Computed values

| Formula | Space group | Case | Method | Surface energy σ [J/m^2] |
|---|---|---|---|---|
| CuMg₂InSe₄ | Cm | (20-1) surface | r²SCAN+rVV10 | 0.55 |
| La₃YTe₆ | R3 | (01-12) surface | r²SCAN+rVV10 | 0.47 |
| hexagonal Ni2In | P63/mmc | (10-11) surface, no spin | DFT-PBEsol | 1.33 |
| rhombohedral V₂O₃ | - | (11-20) surface | r²SCAN+rVV10 | 1.76 |